| Formula | System | Functional | Remark | Energy of the quartet relative to the doublet [kJ/mol] |
|---|---|---|---|---|
| gaseous Ni(CH3N(CH3)CHCH(CH3)O)(dmap) | dmap: 1-dimethylamino-2-propoxide | r2SCAN-D4//ωB97X-V | spin-contaminated | 68.3 |
| gaseous Co(MeCp)2 | - | PBE0-D3(BJ) | a ground state's spin is unsure | 22.0 |
| gaseous Ru(mmp)3 | mmp: 1-methoxy-2-methyl-2-propoxo | ωB97M(2)//PBE0-D3(BJ) | - | 70.8 |
| gaseous Ir((CH3)3CNH)F5 | - | ωB97M-V//ωB97X-D3(BJ) | spin-contaminated; strong spin-orbit coupling is left out | 15.2 |